V4Ni2O9 [Cc] / r2SCAN+U (remark: not an altermagnet) / current spin polarization P (maximized over direction) 0.00 % / largest altermagnetic band splitting 0.00 eV / average AM spin splitting 0.000 eV